When Cu1 Si1 Y1 (P6_3/mmc) is calculated with hybrid DFT (HSE06) (remark: doubtful: it includes the strain energy of another functional's geometry), the heat of formation is -0.7 eV per atom.
We ran DFT (r2SCAN) on Sr-site Ba (12-fold site) in Mg5 Si3 Sr2 (Cmm2) (site fraction 1/6) and found that its lattice parameter a is 6.388 Å, its unit-cell parameter b is 6.398 Å, its unit-cell edge length c is 11.89 Å, its mean dopant-site bond length (CN = 12) is 3.535 Å and its relative change in mean atomic volume is 1.112 %.
We ran WC on the (110) face of Au1 Pd2 Zn1 (Fm-3m) (slab thickness = 8.8 Å) and found that its average DOS within approximately ±0.2 eV of the Fermi level is 0.258 states/eV per atom.
When the (110) face of C1 V3 (Cmcm) (slab thickness = 8.4 Å) is calculated with DFT (PBEsol), the surface energy γ is 3.6 J m⁻².
We ran DFT (r2SCAN) on a neutral F vacancy defect in Bi1 F2 O2 Y1 (P-4m2) (relative to the pure elements, supercell of 24 atoms) and found that its formation energy E_f is 5.4 eV.
When C-site Ge in rock salt tantalum monocarbide (site fraction 1/27) is calculated with DFT (PBEsol), the substitution energy is 4.1 eV.
When the (100) face of Br1 K3 O1 (P4/mbm) (slab thickness = 10.9 Å) is calculated with hybrid DFT (HSE06), the E_vac − E_CBM is 0.7 eV.
We ran r2SCAN+rVV10 on In8 S3 Se3 Te2 (Pm) and found that its theoretical largest eigenvalue gap in the neighborhood of the Fermi level is 0.914 eV and its theoretical energy gap between occupied and unoccupied states is 0.914 eV.
We ran hybrid DFT (HSE06) on O-site P in Ba1 O12 W4 (Im-3m) (site fraction 1/24) and found that its substitution energy is 6.6 eV.
We ran rVV10 on a two-dimensional (2D) nanosheet of O6 Pt2 Sn1 (C2/m) (2L) and found that its hole effective mass m_h* harmonically averaged over directions is 2.110 m0.
When In2 N3 Sc1 (Immm) is calculated with DFT (r2SCAN), the arithmetic mean of the Voigt and Reuss shear moduli is 111.3 GPa, the polycrystalline Young's modulus (Hill) is 280.2 GPa, the isotropic Poisson ratio (VRH) is 0.259, the longitudinal sound velocity v_l (polycrystalline) is 6.929 km/s, the transverse elastic wave velocity in the polycrystal is 3.954 km/s and the Debye temperature derived from elastic moduli is 566.7 K.
We ran DFT (r2SCAN) on a neutral In vacancy (site 2 of 3) in Pd6CuIn5 (C2/m) (24-atom cell) and found that its average outward breathing displacement of the defect's nearest neighbours is -0.018 Å and its greatest distance moved by any host atom is 0.155 Å.